First-principles data

r2SCAN gives a neutral missing Ga atom (v_Ga) (next to 1 Ga, 2 S and 1 Se) in a sheet of Ga2SeS (32 atoms/cell) a z_max − z_min of the atomic positions of 5.027 angstrom, an average displacement of first-nearest-neighbor atoms away from the defect site of -0.282 angstrom and a maximum displacement of a host atom from its unrelaxed position of 1.365 angstrom.